{"formula": "tetragonal Ca₂TiNbO₆", "sg": "P4/mmm", "xc": "PBE", "density of states within about 0.2 eV of the Fermi level [states/eV per atom]": 0.200}
{"formula": "tetragonal VMoN₂", "sg": "P4/mmm", "xc": "PBEsol", "density of states within about 0.2 eV of the Fermi level [states/eV per atom]": 0.799, "spin polarisation near the Fermi level [%]": 16.41, "largest spin moment on one atom [μB]": 0.455}